tungsten(IV) sulfide, recoiling S atom, 2H stacking, PKA with 3 bonded W, 150-atom cell, 0 K, lattice from r2SCAN+rVV10, launched along [0.8 -1 0.2 -0.14] (60° from a bonded neighbour), path 1.4 Å from the S atom 2.8 Å in front, one trajectory with 14.3 eV recoil energy; r²SCAN molecular dynamics; potential energy over the perfect crystal's (at 442.38 fs) 10.24 eV; potential energy over the perfect crystal's (at 664.1 fs) 9.38 eV
beta-gallium sesquioxide in C2/m, defect pair of Hf at the Ga position and Li at the Ga position, charge -1, on the Ga site with 6 O at 1.94 to 2.07 Å, atom: Hf with 6 O at 1.94 to 2.24 Å, part of the defect; PBEsol ΔSCF on r²SCAN geometries (remark: such values missed their lab check, which had only other elements; the frozen core may make Hf's shifts 10 to 20% too large); core-level Hf 4f binding-energy shift (relative to Hf on Ga's site at charge +1) -1.05 eV
O substituted for the threefold N of a dangling bond backed by two Si and one Ga, near the interface of Si₃N₄ with the polar faces of GaN, interface 1 between GaN (Ga face, (0001)) and amorphous Si₃N₄, 1.4 Å into the Si₃N₄; HISS (remark: one site in one model; a metastable level in HSE06; the defect moves or rebonds away from this site; the carrier is trapped on other atoms nearby; the same calculation in HSE06 missed its lab check); transition level above valence band of GaN (+1/0) 1.21 eV
short-circuited NiAl(001)/Zn₀.₆₇Mg₀.₃₃O(0001)/NiAl(001) capacitor with a wurtzite film and Al-terminated electrodes, 8 cation planes thick, ordered alloy with zigzag chains of the rarer cation, CsCl-type NiAl strained to fit the film, single domain, planes counted from the interface that the polarization points away from; r²SCAN+rVV10 (remark: not checked against measurements; an interface reacted); mean cation Bader charge in cation plane 1 1.29 e; mean cation Bader charge in cation plane 2 1.40 e; mean cation Bader charge in cation plane 3 1.40 e; mean cation Bader charge in cation plane 4 1.40 e; mean cation Bader charge in cation plane 5 1.40 e; mean cation Bader charge in cation plane 6 1.40 e
(110)-oriented germanium with hydrogen surface termination outside the reaction site, band of the antisymmetric B-H stretch of BH2 bonded to two Ge (one mode per cell) at the reacting site after the step B2H6(g) → BH3* + BH3(g) (at two bonded surface atoms (bare Ge and bare Ge)), supercell cross-section 1.4 nm²; DFT-PBEsol (remark: the product may have lower forms); harmonic wavenumber 2584 cm-1
gas-phase reaction Mo(MeCp)(CO)2(NO) + SiH(OSiH3)3 → MoH(CO)2(NO) + Si(OSiH3)3(cyclo[C(CH3)CHCHCHCH]), second reactant: a molecular model of a hydride; surface modeled: silica; ωB97X-D3(BJ); activation entropy at 298 K and 1 bar (from separated reactants, singlet path) -236.4 J/(mol K); zero-point contribution to the activation enthalpy (from separated reactants, singlet path) 4.1 kJ/mol
ordered AlSb₀.₁₂₅As₀.₈₇₅ in F4̄3m, Au at the Al position, ordered alloy, 16e, local environment 3As+1Sb, average bond 2.49 Å; DFT-HSE06; highest stable charge 1 e
Au/Zn(0001) (single adatom, B step, triangular microfacet); transition-state theory on PBEsol with r²SCAN+rVV10's prefactor (remark: the same calculation in r2SCAN+rVV10 missed its lab check on barriers; the adatom is metastable, as it's lower once it enters or rearranges the surface; only a scale, as the barrier is under 3 kT); rate per path of hopping on the terrace (25 °C) 4.7e+11 s⁻¹; rate per path of hopping on the terrace (100 °C) 5.7e+11 s⁻¹; rate per path of hopping on the terrace (250 °C) 7.2e+11 s⁻¹; rate per path of hopping on the terrace (400 °C) 8.2e+11 s⁻¹